CH2CHCH2 adspecies on the Si-terminated (011) surface of IrSi (cell axes b < a < c) by r2SCAN+rVV10//rev-vdW-DF2 (remark: the same calculation in rev-vdW-DF2 missed its lab check) -> formation energy (against CH4(g) and H2(g)) 1.91 eV